Computed values

With DFT (PBEsol), we obtain for the (001) surface of ZrNF in P21/c (7.9 Å film) an E_surf of 2.09 J/m².
Calculations on AgGa4 in Ccce with optB88-vdW (remark: doubtful: it includes the strain energy of another functional's geometry) yield a ΔH_f of 0.06 eV/atom.